monoclinic CdZn5Te3Se3 (space group Cm, #8) by GGA-PBE => hole eff. mass (directional harmonic avg.) 0.241 m0
Sc2NbVAl4Sb4 (space group C222) by LAK (remark: doubtful: it includes the strain energy of another functional's geometry) => energy relative to the composition-weighted average of ScVAl2Sb2 and ScNbAl2Sb2 in their F222 forms -0.711 meV per atom